Simulation summary

compound	symmetry	system	theory	result	lab value
CuCa2Si	Fm-3m, No. 225	-	r²SCAN	density 3.195 g/cm³; mean distance to the nearest neighbour 3.072 Å; lattice constant a 7.095 Å; mean distance from the Cu site to its 8 nearest neighbours 3.072 Å	-
HfAuCl6	P-1	-	r2SCAN+D3(BJ)	density 4.898 g/cm³; mean distance to the nearest neighbour 2.420 Å; lattice constant a 5.974 Å; lattice constant b 6.455 Å; lattice constant c 6.581 Å; mean distance from the Hf site to its 6 nearest neighbours 2.456 Å	-
In2SeBrCl3	Fmm2, No. 42	-	HSE	density 3.500 g/cm³; mean distance to the nearest neighbour 2.717 Å; lattice constant a 8.581 Å; lattice constant b 10.64 Å; lattice constant c 10.28 Å; mean distance from Cl to its nearest neighbour 2.439 Å	-
Cd3Te2Se	Cmc21, No. 36	-	r²SCAN	density 5.630 g/cm³; mean distance to the nearest neighbour 2.722 Å; lattice constant a 13.61 Å; lattice constant b 7.842 Å; lattice constant c 7.423 Å; mean distance from Se to its 4 nearest neighbours 2.668 Å	-
Sn2Cd2AsP2Sb	C2, No. 5	-	r²SCAN	density 5.275 g/cm³; mean distance to the nearest neighbour 2.602 Å; lattice constant a 13.51 Å; lattice constant b 6.085 Å; lattice constant c 6.180 Å; β of the conventional cell 116.7 °	-
RbNaAuAs	Ama2	-	r²SCAN	density 5.513 g/cm³; mean distance to the nearest neighbour 2.871 Å; lattice constant a 6.303 Å; lattice constant b 7.479 Å; lattice constant c 9.720 Å; mean distance from the As site to its 2 nearest neighbours 2.496 Å	-
Mg5Sr	P6/mmm, No. 191	-	GGA-PBEsol	density 2.137 g/cm³; mean distance to the nearest neighbour 3.139 Å; lattice constant a 5.175 Å; lattice constant c 7.006 Å; mean distance from the Mg site to its first shell of neighbours 3.356 Å	-
PbO2	C2/m	at 12 GPa	r²SCAN	density 11.25 g/cm³; mean distance to the nearest neighbour 2.254 Å; shortest distance from Pb to its first shell of neighbours 2.253 Å; longest distance from Pb to its first shell of neighbours 2.255 Å; change in volume -19.95 %	PbO2 (plattnerite, P42/mnm) at ambient pressure: density = 9.64 g/cm³
Sc2Au4ZnGa	P4/mmm	-	r²SCAN	density 12.00 g/cm³; mean distance to the nearest neighbour 2.828 Å; lattice constant a 4.590 Å; lattice constant c 6.656 Å; mean distance from the Au site to its 8 nearest neighbours 2.835 Å	-
SrSbPO6	P312, No. 149	-	r²SCAN	density 4.883 g/cm³; mean distance to the nearest neighbour 1.846 Å; lattice constant a 4.951 Å; lattice constant c 5.387 Å; mean distance from the P site to its 6 nearest neighbours 1.730 Å	-
Ru4NbTi3	P4/mmm, No. 123	-	r²SCAN	density 9.023 g/cm³; mean distance to the nearest neighbour 2.666 Å; lattice constant a 3.083 Å; lattice constant c 12.40 Å; mean distance from the Nb site to its 8 nearest neighbours 2.725 Å	-
germania	P1, No. 1	-	GGA-PBEsol	density 2.963 g/cm³; lattice constant a 5.155 Å; lattice constant b 7.444 Å; lattice constant c 7.450 Å	GeO2 (rutile, P42/mnm): density = 6.2777 g/cm³ (298 K, X-ray density)